Computed values

Compound  Space group  Case  Method  Remark  Result  lab value
alpha-anhydrous zinc sulfate  -  -  HSE06@PBE  -  theoretical electronic band gap 6.14 eV  -
Sr2CuWO6 (strontium copper tungstate)  I4/m, No. 87  -  AM05  doubtful  electronic density of states near the Fermi level (within about 0.2 eV) 0.191 states/eV per atom; degree of spin polarisation around E_F -6.54 %  -
PtPdFe2  Pmmm  -  PET-OMat-S (machine-learned potential)  -  compression modulus 161 GPa  -
MgTlH3  Pm-3m  -  DFT (PBE)  -  elastic stiffness c44 35.72 GPa  -
rutile-type zirconium oxide  P42/mnm, No. 136  -  DFT (PBEsol)  -  compression modulus 211 GPa  ZrO2 (ZrO2 type, 7-coordinated, P21/c): bulk modulus 210 GPa
P  -  sheet, +0.8% biaxial strain in its plane  DFT (PBE)  -  ⟨d_NN⟩ 2.229 Å; out-of-plane distance between the outermost atoms 2.095 Å; shortest P–neighbor distance in the first coordination shell 2.229 Å; first-shell P bond distance (max.) 2.260 Å  -
LaYTe6  Amm2, No. 38  biaxial ε_∥ = +2.4%, (001) plane  PBE+D3(BJ)  doubtful  electronic density of states near the Fermi level (within about 0.2 eV) 0.315 states/eV per atom; strain-induced change in total energy 14.22 meV atom⁻¹  -
MnP-type iridium monosilicide  -  shear strain of +6.75% between the [100] and [010] directions  DFT (r2SCAN)  -  theoretical electronic band gap 0.00 eV  -